Computed values

Compound, Symmetry, Case, Theory, Computed smallest direct gap [eV]
hexagonal Bi2Si3O9, "P63/m, hexagonal", at 4 GPa, HSE06, 4.963